{"compound": "trinickel silicide (Ni₃Si)", "space_group": "#221", "system": "Bᵢ, most stable site, B next to 6 Ni, B taken from α-rhombohedral B", "method": "r²SCAN", "remark": "not checked against measurements", "solution energy E_sol excluding zero-point energy [eV]": 0.93}
{"compound": "amorphous hydrogenated carbon (a-C:H) containing 36 at.% hydrogen (C₉₆H₅₄ model)", "system": "one HCl molecule, at one cell's lowest site, centred 2.72 Å from the nearest atom of the undisturbed glass, closest contact H to H 2.26 Å", "method": "r2SCAN+rVV10", "remark": "not checked against measurements; the glass is a bond-switching model; for the intact gas, which may also react with the glass", "gas insertion energy E_ins (w.r.t. the free gas, negative for binding) [eV]": -0.49, "zero-point energy correction to the solution energy [eV]": 0.04}
{"compound": "interstitial Rh in amorphous HfSiO₄", "system": "charge 0, mean over cells' lowest sites", "method": "HSE06 on r2SCAN geometries", "remark": "not checked against measurements; a learned potential made the glass", "solution energy (atomic Rh reference) [eV]": -2.13}
{"compound": "interstitial Ta in amorphous WN", "system": "relaxed from the largest voids, mean over sites", "method": "PBEsol on r2SCAN geometries", "remark": "not checked against measurements; a learned potential made the glass", "E_sol vs. bulk Ta [eV]": -1.54}
{"compound": "interstitial Y in amorphous SiO₂", "system": "charge +1, Fermi level at mid-gap, mean over cells' lowest sites", "method": "HSE06 on r2SCAN geometries", "remark": "not checked against measurements; a learned potential made the glass", "solution energy (atomic Y reference) [eV]": -5.40}
{"compound": "interstitial Cu in amorphous Hf₂Si₂O₅N₂", "system": "charge +2, Fermi level at mid-gap, mean over cells' lowest sites", "method": "PBEsol on r2SCAN geometries", "remark": "not checked against measurements; a learned potential made the glass", "E_sol vs. bulk Cu [eV]": 2.29, "solution energy (atomic Cu reference) [eV]": -1.79}
{"compound": "interstitial In in amorphous Si₃N₄", "system": "charge +2, Fermi level at mid-gap, mean over cells' lowest sites", "method": "PBEsol on r2SCAN geometries", "remark": "not checked against measurements; a learned potential made the glass; the guest binds to a flaw of the glass in some cells; the glass settled further in some cells", "E_sol vs. bulk In [eV]": 2.49, "solution energy (atomic In reference) [eV]": -0.23}
{"compound": "an extra Mg atom in amorphous LaAlO3", "system": "charge +2, Fermi level at mid-gap, mean over cells' lowest sites", "method": "r²SCAN", "remark": "not checked against measurements; a learned potential made the glass", "E_sol vs. bulk Mg [eV]": -2.73, "solution energy (atomic Mg reference) [eV]": -4.43}